DFT results

crystal; symmetry; theory; energy relative to hcp [meV/atom]
krypton (Kr); R3̄m; r2SCAN+D3(BJ)-ATM+SOC; 0.00